Computed values

Q: What does r2SCAN+rVV10 give for the reaction Si-CH3 + HCl → Si-Cl + CH4 of one molecule with one Si-CH3 bond in hydrogenated amorphous silicon carbide (SiC:H) with 42% H (modelled as Si40C44H60) (at one 1.89 Å bond picked for a low product, with the attacked Si bonded to 4 C, and the leaving C to 3 H and 1 Si at angles of 104°, 109° and 122° to the bond, with the molecule beside it, before it reacts) (remark: the glass is a bond-switching model)?
A: The separation between the Si under attack and the departing C is 1.89 Å, the Si–Cl_mol distance at the attacked Si is 5.80 Å, the distance d(Cl–H) between the molecule's Cl and the H being transferred is 1.31 Å and the leaving C–transferred H separation is 5.69 Å.